Calculated properties

Task: estimate the rev-vdW-DF2 result for adsorbed CH2CH2OH on Ir(111) with preadsorbed CO at 7.8 per nm² (cell cross-section 1.03 nm^2) (remark: this method missed its lab check on clean surfaces; the layer rearranges into a higher form than its reference, and a lower one may exist).
Answer: formation energy E_f with respect to gaseous CH4, H2O and H2 1.87 eV and adsorption energy penalty vs. the clean surface (positive = weaker binding) 0.72 eV